We ran HSE06 hybrid DFT on C on N's site with added H near the interface of Al2O3 on GaN(0001) (1.5 Å into the GaN from interface 1, the Ga face, (0001), of GaN against Al2O3) (remark: one site in one model; its depth differs with its charge; not checked against measurements) and found that its E_bind(H) w.r.t. H_i 5.1 Å into GaN, positive if bound, EF = E_midgap of GaN is 1.57 eV and its hydrogen binding energy (> 0 if bound) relative to the interstitial 5.1 Å within GaN, EF at the CBM of GaN is 0.88 eV.